Computed values

We ran LDA on a sheet of BiIr2NbS8 in Pmn21 (1 layer) (remark: doubtful: it includes the strain energy of another functional's geometry) and found that its energy of formation is -0.58 eV/atom. We ran LDA on Nb2WMoS8 in Pmm2 (remark: doubtful: it includes the strain energy of another functional's geometry) and found that its energy of formation is -1.15 eV/atom.